crystal & symmetry & system & theory & remark & energy of cohesion [eV atom⁻¹] & experimental value \\
\hline
α-Fe2O3 & R-3c & - & r2SCAN+rVV10 & - & 5.41 & cohesive energy 4.97 eV per atom (rhombohedral, atomization enthalpy at 298 K, thermochemical cycle) \\
cubic potassium manganese fluoride & - & - & DFT-r2SCAN & - & 4.33 & - \\
Co$_2$MnGe & Fm-3m & - & DFT-r2SCAN & - & 4.40 & - \\
α-manganese sulfate & - & - & DFT-r2SCAN & - & 4.62 & - \\
spinel trinickel tetrasulfide & - & - & DFT-r2SCAN & - & 4.17 & - \\
GdFeO3 & Pnma & - & DFT-r2SCAN & - & 6.19 & - \\
NaCl-type cesium hydride & - & lattice parameters and atomic positions from r2SCAN+rVV10 & diffusion Monte Carlo & - & 1.80 & cohesive energy 82.7 kcal/mol (298 K) \\
K$_4$Si$_{23}$ clathrate & - & - & DFT-r2SCAN & - & 4.13 & - \\
B3 aluminum arsenide & - & - & r2SCAN+rVV10 & - & 4.01 & cohesive energy 3.78 eV per atom (bulk 3D crystal) \\
EuCdGeSe4 & Ama2 & - & DFT-r2SCAN & - & 3.50 & - \\
rock-salt NaF & Fm-3m & - & DFT-r2SCAN & - & 3.94 & cohesive energy 182 kcal/mol (six-coordinate structure) \\
C15 GdFe$_2$ & - & - & DFT-r2SCAN & - & 4.45 & - \\
rock-salt VO & Fm-3m & - & r2SCAN+rVV10 & - & 6.17 & cohesive energy 1195 kJ/mol, or 6.193 eV per atom (heats of formation) \\
jacobsite (manganese ferrite) & - & - & r2SCAN+rVV10 & - & 5.36 & - \\
calcium hydroxide (Ca(OH)$_2$) & P-3m1 & lattice parameters and atomic positions from r2SCAN+rVV10 & diffusion Monte Carlo & - & 4.47 & cohesive energy 2097.9 kJ/mol (298 K, enthalpy of atomisation at 298.15 K) \\
wurtzite-stannite copper zinc silicon sulfide & - & - & r2SCAN+rVV10 & - & 4.06 & - \\
CsSnI3 & Pnma & - & r2SCAN+rVV10 & it relaxed far from the starting structure & 2.78 & - \\
MnPt & P4/mmm & - & DFT-r2SCAN & - & 5.21 & - \\
rubidium metaborate (RbBO$_2$) & R-3c & at the r2SCAN geometry & diffusion Monte Carlo & - & 5.61 & - \\
sanmartinite (zinc tungstate) & - & - & DFT-r2SCAN & - & 5.59 & - \\
CsCl-type LaAg & Pm-3m & - & DFT-r2SCAN & - & 3.66 & - \\
VCo$_3$ & P6$_3$/mmc & - & DFT-r2SCAN & - & 4.73 & - \\
A-lanthanum oxide & - & - & DFT-r2SCAN & - & 6.96 & cohesive energy 6.98 eV per atom (atomization enthalpy at 298 K, from measured heats, thermochemical cycle) \\
lanthanum copper oxytelluride (LaCuOTe) & P4/nmm & - & r2SCAN+rVV10 & - & 5.54 & - \\
lanthanum tetraboride (LaB$_4$) & P4/mbm & - & DFT-r2SCAN & - & 6.35 & - \\
tetragonal ADA (ammonium dihydrogen arsenate) & - & - & r2SCAN+rVV10 & - & 3.73 & - \\
Cs$_2$ZnGe$_3$Te$_8$ & P2$_1$2$_1$2$_1$ & - & DFT-r2SCAN & - & 2.83 & - \\
titanium tin carbide MAX phase & - & - & DFT-r2SCAN & - & 5.86 & - \\
alpha-bismuth niobate & - & - & DFT-r2SCAN & - & 5.65 & - \\
Td-tungsten ditelluride & - & - & r2SCAN+rVV10 & - & 4.58 & - \\
hexagonal chromium monohydride & - & - & r2SCAN+rVV10 & - & 3.01 & - \\
FLiBe (Li$_2$BeF$_4$) & R-3 & - & r2SCAN+rVV10 & - & 4.87 & - \\